DFT results

- wurtzite AlN (P63mc), Mn on Al's site, charge +2, spin 1, about C3v symmetry, nucleus: N with 1 Mn at 1.80 Å and 3 Al at 1.98 to 2.00 Å, 1.8 Å from the atom with the most spin, mean of 3 alike: r2SCAN on HSE06 geometries quadrupolar coupling constant CQ for nitrogen-14 1.73 MHz, integrated spin magnetization in the atom's Voronoi volume -0.011 electrons
- β-Si₃N₄ (P6₃/m, #176), substitutional Ir impurity at the Si site, charge 0, spin 1/2, about Cs symmetry, nucleus: N with 2 Si at 1.73 Å and 1 Ir at 2.03 Å, 2.03 Å from the atom with the most spin: r2SCAN on HSE06 geometries quadrupolar coupling constant CQ for nitrogen-14 -3.23 MHz, integrated spin magnetization in the atom's Voronoi volume 0.055 electrons
- wurtzite GaN, complex formed by a substitutional Mn impurity at the Ga site and a substitutional In impurity at the Ga site, charge 0, spin 2, about Cs symmetry, nucleus: N with 3 Ga at 1.94 Å and 1 Mn at 2.03 Å, 2.03 Å from the atom with the most spin: r2SCAN on HSE06 geometries quadrupolar coupling constant CQ for nitrogen-14 -1.17 MHz, integrated spin magnetization in the atom's Voronoi volume 0.080 electrons